Computed values

r2SCAN+rVV10 gives a surface Ti atom (bonded to 5 N, and to O of the adsorbate; 0.1 Å above the adsorbate-free surface's top heavy atom; one of 2 alike) beside intact adsorbed O2 on bare TiN(100) (coverage 0.86 per nm²) a shortest bond length Ti-N of 2.14 Å, a longest bond length Ti-N of 2.22 Å and a bond length Ti-O (to the adsorbate) of 1.91 Å.